DFT results

Compound	Symmetry	Case	Functional	E_vac − EF [eV]
Sc2AgGa	P4/mmm	(110) surface, 11.7 Å film	PBEsol	3.79
(100)-oriented orthorhombic CoVO4 surface	Cmcm	8.1 Å film	PBEsol	5.80